Ir(CH₂CHCH₂)(CO)₃(a) → Ir(CH₂CHCH₂)(CO)₂(a) + CO(a) on Ir(111) precovered with 5.6 × 10¹⁴ NH/cm², in-plane cell area 1.61 nm² / r²SCAN+rVV10//rev-vdW-DF2 (remark: the same calculation in rev-vdW-DF2 missed its lab check on clean surfaces' barriers; the layer has a lower arrangement that the search missed; the layer rearranges into a higher form than its reference, and a lower one may exist; the search may have missed a lower arrangement of the layer; the clean surface's value is doubtful; it binds differently on the clean surface) / transition-state destabilisation relative to the clean surface, both energies referenced to the gas (positive = less stable): 0.99 eV
reaction Ru(EtCp)(dmpd)* → Ru(EtCp)* + dmpd* on Ru(10-15) precovered with 1.2 (EtCp) per nm², 1.69 nm² cell, dmpd: 2,4-dimethylpentadienyl / RPBE//rev-vdW-DF2 (remark: the clean surface was searched harder than the layer) / transition-state destabilisation relative to the clean surface, both energies referenced to the gas (positive = less stable): 0.78 eV
reaction chd* → cyclo[CH2CHCHCHCHCH]* + H* on Mo(110) precovered with 1.1 PhMe per nm², 1.75 nm² cell, chd: 1,3-cyclohexadiene / optB88-vdW//rev-vdW-DF2 (remark: the same calculation in rev-vdW-DF2 missed its lab check on clean surfaces' barriers; the clean surface's cell may differ in width) / transition-state destabilisation relative to the clean surface, both energies referenced to the gas (positive = less stable): 0.06 eV
the reaction Rh(acac)(cod)* + O* → Rh(cyclo[CCH2CH2CHCHCH2CH2CH])(acac)* + OH* on Rh(211) precovered with 7.9 O per nm², 1.78 nm² cell, acac: acetylacetonate, cod: 1,5-cyclooctadiene / rev-vdW-DF2 (remark: this method missed its lab check on clean surfaces' barriers; the barrier may be too high, as the path starts above the reactants' lowest state; the layer rearranges into a higher form than its reference, and a lower one may exist; the clean surface was searched harder than the layer; it binds differently on the clean surface; the clean surface's cell may differ in width) / transition-state destabilisation relative to the clean surface, both energies referenced to the gas (positive = less stable): 3.54 eV